Within r2SCAN+rVV10, C6H10EuN3O11P2 (C2/c) is found to have an average phonon frequency of the Eu atoms of 136 cm-1, an average phonon frequency of the C atoms of 888 cm-1, an average phonon frequency of the P atoms of 610 cm-1, an average phonon frequency of the O atoms of 482 cm-1, an average phonon frequency of the N atoms of 857 cm-1 and an average phonon frequency of the H atoms of 1680 cm-1.